{"compound": "chalcopyrite MgSiAs₂", "method": "r²SCAN", "bulk elastic modulus [GPa]": 66}
{"compound": "NiCu₂Sn₄ (101̄1)", "space_group": "R3̄m, no. 166", "system": "10.8 Å film", "method": "GGA-PBEsol", "surface energy [J m⁻²]": 0.83}
{"compound": "Ti₂Mo₅", "space_group": "R3̄m, no. 166", "method": "GGA-PBEsol", "bulk elastic modulus [GPa]": 227}
{"compound": "K2PdF3Br", "space_group": "Amm2", "system": "(010) surface, 19.8 Å film", "method": "GGA-PBEsol", "ionisation energy [eV]": 4.75}
{"compound": "Sr₄Ca₃Au₂", "space_group": "C2/m, no. 12", "method": "PET-MAD-S 1.6 (machine-learned potential)", "formation enthalpy [eV/atom]": -0.39}
{"compound": "Co₂PdNi₆", "space_group": "C2/m, no. 12", "method": "r²SCAN", "average DOS within approximately ±0.2 eV of the Fermi level [states/eV per atom]": 1.024, "spin polarization near the Fermi level [%]": -75.26, "highest spin magnetic moment among all atomic sites [μ_B]": 1.965}
{"compound": "Zr3NbCu2", "space_group": "P4/mmm", "method": "rMS-RPBEl", "calculated energy gap [eV]": 0.00}
{"compound": "Sc3Hf2N4", "space_group": "C2/m", "system": "(001) surface, 6.7 Å film", "method": "HSE", "remark": "doubtful: it includes the strain energy of another functional's geometry", "surface energy [J m⁻²]": 2.16}
{"compound": "HfGeO4", "space_group": "P4/nbm", "system": "(100) surface, 5.1 Å film", "method": "r²SCAN", "EA [eV]": 3.57}
{"compound": "NbVC", "space_group": "C2/m, no. 12", "method": "HISS", "average DOS within approximately ±0.2 eV of the Fermi level [states/eV per atom]": 0.231}
{"compound": "Ag₂Cu₅ (100)", "space_group": "I4/mmm, no. 139", "system": "5.5 Å film", "method": "BLYP", "average DOS within approximately ±0.2 eV of the Fermi level [states/eV per atom]": 0.298}
{"compound": "NaLaHf₂O₆", "space_group": "Imm2, no. 44", "system": "Nb atom occupying a Hf lattice site, 1 in 8", "method": "r2SCAN+D3(BJ)-ATM", "calculated largest spacing between adjacent energy levels near the Fermi level [eV]": 3.200, "calculated highest occupied to lowest unoccupied eigenvalue gap [eV]": 0.466}
{"compound": "pyrite-type MgO₂", "method": "DFT-LDA", "remark": "doubtful: it includes the strain energy of another functional's geometry", "formation enthalpy [eV/atom]": -2.04, "measured": "formation enthalpy -148.9 kcal/mol (298 K)"}
{"compound": "alpha-PbO2-type GeO2", "space_group": "Pbcn", "system": "Se substituting for Ge, 1 in 8", "method": "DFT-LDA", "remark": "doubtful: it includes the strain energy of another functional's geometry", "substitutional energy [eV]": 4.56}
{"compound": "Nb2C", "space_group": "P-3m1", "method": "AM05", "average DOS within approximately ±0.4 eV of the Fermi level [states/eV per atom]": 0.508}
{"compound": "ScRu₄Sn₃ (100)", "space_group": "I4/mmm, no. 139", "system": "9.0 Å film", "method": "HSE", "calculated energy gap [eV]": 0.00}
{"compound": "Ca₂AlGeP", "space_group": "P1̄, no. 2", "system": "In atom occupying an Al lattice site, 1 in 6", "method": "HSE", "calculated largest spacing between adjacent energy levels near the Fermi level [eV]": 0.494, "calculated highest occupied to lowest unoccupied eigenvalue gap [eV]": 0.494}
{"compound": "V2IrRh5", "space_group": "Amm2", "method": "GGA-PBEsol", "bulk elastic modulus [GPa]": 298}
{"compound": "ordered Mg₂Si₀.₂₅Sn₀.₇₅", "system": "(111) thin film, about 12 Å thick", "method": "HSE", "calculated direct gap Eg,dir [eV]": 0.672}
{"compound": "ZrPt₂Se₅Te", "space_group": "Cm, no. 8", "system": "2D sheet, 2 layers", "method": "optB88-vdW", "remark": "doubtful", "EA [eV]": 4.52}
{"compound": "InGa₂P₃ (100)", "space_group": "C2/m, no. 12", "system": "11.9 Å film", "method": "HSE", "⟨dNN⟩ [Å]": 2.342, "vertical distance between the film's topmost and bottommost nuclei [Å]": 10.97, "shortest nearest-neighbor distance [Å]": 2.197}
{"compound": "TiMnRh₂", "space_group": "P4/mmm, no. 123", "method": "GGA-PBEsol", "formation enthalpy [eV/atom]": -0.49}
{"compound": "LiNb4O6", "space_group": "Pmmm", "system": "neutral Nb vacancy (site 1 of 3), 33-atom cell", "method": "HSE", "average DOS within approximately ±0.4 eV of the Fermi level [states/eV per atom]": 0.186}
{"compound": "WMoSe4", "space_group": "P-6m2", "system": "neutral F interstitial, 24-atom cell", "method": "PBEsol+DMFT", "largest long-lived d-shell local moment in the paramagnetic state [μ_B]": 0.051, "highest instantaneous on-site magnetic moment of the d electrons [μ_B]": 1.764}
{"compound": "Ti₂Ag₅ (110)", "space_group": "I4/mmm, no. 139", "system": "6.1 Å film", "method": "r2SCAN+rVV10", "electron work function [eV]": 4.18}
{"compound": "Hf₂CuSi₄ (001)", "space_group": "Cmcm, no. 63", "system": "5.5 Å film", "method": "DFT-LDA", "electron work function [eV]": 4.37}
{"compound": "Nb₂Pd (101)", "space_group": "I4/mcm, no. 140", "system": "9.9 Å film", "method": "r²SCAN", "electron work function [eV]": 4.13}
{"compound": "K₂NbCl₂Br₄ (110)", "space_group": "C2/m, no. 12", "system": "11.7 Å film", "method": "GGA-PBEsol", "average DOS within approximately ±0.2 eV of the Fermi level [states/eV per atom]": 1.139}
{"compound": "YScN₂", "space_group": "C2, no. 5", "system": "neutral N vacancy (site 1 of 3), 36-atom cell, from the pure elements", "method": "BLYP", "remark": "doubtful: it includes the strain energy of another functional's geometry", "formation energy E_f [eV]": 3.37}
{"compound": "Y₂Pt", "space_group": "Pnma, no. 62", "system": "Pd atom occupying a Pt lattice site, 1 in 8", "method": "r2SCAN+SOC", "average DOS within approximately ±0.4 eV of the Fermi level [states/eV per atom]": 0.892}
{"compound": "ScPd₆Sn₂ (101̄0)", "space_group": "P6̄2m, no. 189", "system": "19.4 Å film", "method": "r²SCAN", "⟨dNN⟩ [Å]": 2.666, "vertical distance between the film's topmost and bottommost nuclei [Å]": 17.37, "shortest nearest-neighbor distance [Å]": 2.607}
{"compound": "Ti₂NbCo₈Al", "space_group": "Fmmm, no. 69", "method": "r²SCAN", "average volume per atom [Å^3/atom]": 11.7}